Q: What does r2SCAN on an unrelaxed geometry taken from a crystal give for gaseous V(C9H18N)4 (C9H18N has SMILES CC(C)(C)C(=[N-])C(C)(C)C) (from the crystal with space group Pnna, 4 formula units per primitive cell)?
A: The energy of the S = 3/2 state relative to the S = 1/2 state is 231 kJ/mol.